Calculated properties

gaseous SnCl(NH2)3, name: triamidochlorotin by binary-encounter-Bethe (BEB) theory on G0W0 levels//ωB97X-D3(BJ) (remark: not checked against measurements) -> Maxwellian EII rate coefficient at kT_e = 2 eV 3.8e-16 m³/s, Maxwellian EII rate coefficient at kT_e = 3 eV 3.3e-15 m³/s, Maxwellian EII rate coefficient at kT_e = 5 eV 2.1e-14 m³/s, Maxwellian EII rate coefficient at kT_e = 10 eV 1.1e-13 m³/s
tetragonal rutile SnO2, Li interstitial, charge +1, no free-carrier scattering, 1e20 defects/cm³, averaged over directions by HSE06 (partly with r2SCAN force constants) + T-matrix and Boltzmann transport (remark: the same calculation in r2SCAN missed its lab check on dopants that give free carriers; the defect's scattering is probably a little low) -> κ_lat at 300 K with defect-induced IFC changes alone (defect mass set to zero) 40.9 W/(m K)
product complex of the gas-phase ligand exchange MoO2(acac)2 + SiH2Cl2 → MoO2(acac)Cl + SiH2ClOC(CH3)(CHC(CH3)(O)), singlet; acac: acetylacetonate by ωB97X-D3(BJ) -> entropy relative to the separated reactants at 298 K and 1 bar -184.3 J/(mol K), sum of Hirshfeld charges on the atoms of the first reactant 0.31 e
Ru solute atom in the Σ9 (221)/[1-10] symmetric tilt GB of face-centred cubic Rh, substituting for Rh 3.6 Å from the boundary plane, one solute atom per 0.87 nm² by DFT (r2SCAN) (remark: this method missed its lab check) -> E_seg relative to a substitutional site in bulk Rh (negative if bound) -0.05 eV
cubic BAs, B-site Na, charge -2, Na relaxed off the site, like an interstitial beside a vacancy by PBEsol (partly with r2SCAN force constants) + T-matrix (remark: not checked against measurements; from a small supercell, whose images affect the defect strongly; rough, as a distortion around the defect is nearly unstable) -> lowest-lying phonon scattering resonance frequency, phase-shift derived, sharp or broad 2.0 THz
amorphous In-Ga oxide (In:Ga = 2:1), O atom (bonded to 2 In and 1 Ga; 2.85 Å from the defect) at interstitial H (charge -1; as H on metal; nearest metals In at 1.8 Å, In at 2.0 Å, Ga at 2.4 Å, Ga at 3.3 Å and Ga at 3.6 Å) by HSE06 on r2SCAN geometries (remark: such values missed their lab check; a learned potential made the glass; usually not the lowest form at this charge) -> oxygen-17 quadrupolar coupling C_Q 5.61 MHz
H-Si(100) surface (2×1, 1 H on each dimer atom), etch step H2O2(g) → H2O (near the surface, with no covalent bond to it) + O (on the site's neighbour Si and a further Si), with the surface's Si-Si parted (the first reaction of H2O2 near the Si-Si back bond of (*Si)2(*SiH)SiH; biaxially strained by +2%), 1.23 nm² cell by r2SCAN+rVV10 -> scissile O–O bond length in the transition-state geometry 1.74 angstrom, lower limit for the imaginary reaction-coordinate frequency of the activated complex 362 cm-1
H2 as a molecular interstitial in an amorphous InGaZnO4 matrix, mean over sites beside voids by HISS (remark: a learned potential made the glass; not checked against measurements) -> lowest single-hop diffusion barrier for H2 (q = 0) 0.81 eV